| formula | symmetry | case | method | remark | result |
|---|---|---|---|---|---|
| Hf3TiS3Se5 | Pm | - | HSE06+D3(BJ) | doubtful: it includes the strain energy of another functional's geometry | ΔHf -1.58 eV atom⁻¹ |
| Ca2MgS3 | Immm | - | HSE06 | - | calculated direct band gap 4.270 eV |
| Cu6InSi | Pmm2 | neutral vacancy on the In sublattice, 32-atom supercell, referenced to the pure elements | LDA | doubtful: it includes the strain energy of another functional's geometry | ΔEf 2.37 eV |
| Fr2CdTe2 | Ibam | Sb substitutional on Te, 1-in-12 replacement | PBEsol | - | total magnetic moment per cell 1 μB; largest on-site spin moment 0.379 μB |